{"compound": "Eu2AgAuAs2", "space_group": "P-6m2", "system": "+1% uniaxial strain along [1-100]", "method": "GGA-PBEsol", "mean transverse strain [%]": -0.388}
{"compound": "trigonal NbPt4S6Se4", "space_group": "P3m1", "system": "under uniaxial strain of +0.8% in the [11-20] direction", "method": "r²SCAN+rVV10", "mean transverse strain [%]": -0.352}
{"compound": "trigonal SrZn2Sb2", "space_group": "P-3m1", "system": "under uniaxial strain of +1.2% in the [1-100] direction", "method": "r²SCAN", "mean transverse strain [%]": -0.299}
{"compound": "trigonal ordered PtSe1.2Te0.8", "space_group": "P-3m1", "system": "under uniaxial strain of +1.5% in the [1-100] direction", "method": "r²SCAN+D3(BJ)", "mean transverse strain [%]": -0.682}
{"compound": "paraelectric BaAl2O4", "system": "under uniaxial strain of +1.2% in the [0001] direction", "method": "HSE", "mean transverse strain [%]": -0.263}
{"compound": "tetragonal MnNi6Ga", "space_group": "P4/mmm", "system": "under uniaxial strain of -0.8% in the [001] direction", "method": "GGA-PBEsol", "mean transverse strain [%]": 0.314}
{"compound": "D019 Ti3In", "space_group": "P63/mmc", "system": "-0.5% uniaxial strain along [1-100]", "method": "r²SCAN", "mean transverse strain [%]": 0.159}
{"compound": "trigonal Hf2VS2Se4", "space_group": "P-3m1", "system": "under uniaxial strain of -0.8% in the [0001] direction", "method": "r²SCAN+D3(BJ)", "mean transverse strain [%]": 0.065}
{"compound": "tetragonal B2PAs", "space_group": "I-42d", "system": "under uniaxial strain of -0.8% in the [001] direction", "method": "HSE", "mean transverse strain [%]": 0.154}
{"compound": "Tl4SnSe8", "space_group": "R3m", "system": "-1.5% uniaxial strain along [0001]", "method": "r²SCAN", "mean transverse strain [%]": 0.449}
{"compound": "Hg3Zn5S6Te2", "space_group": "P3m1", "system": "-0.5% uniaxial strain along [0001]", "method": "r²SCAN", "mean transverse strain [%]": 0.150}
{"compound": "VHfCN", "space_group": "R3m", "system": "-0.75% uniaxial strain along [1-100]", "method": "r²SCAN", "mean transverse strain [%]": 0.170}
{"compound": "hexagonal SrLa2Cu3Ag3", "space_group": "P-62m", "system": "under uniaxial strain of +0.8% in the [11-20] direction", "method": "r²SCAN", "mean transverse strain [%]": -0.342}
{"compound": "tetragonal RhPd4Zn5", "space_group": "P4/mmm", "system": "under uniaxial strain of +2% in the [001] direction", "method": "r²SCAN", "mean transverse strain [%]": -0.729}
{"compound": "tetragonal Cs2ScI5", "space_group": "P4/mmm", "system": "under uniaxial strain of -1.5% in the [001] direction", "method": "HSE", "mean transverse strain [%]": 0.387}
{"compound": "trigonal AgPtB", "space_group": "P-3m1", "system": "under uniaxial strain of -3% in the [11-20] direction", "method": "r²SCAN", "mean transverse strain [%]": 1.302}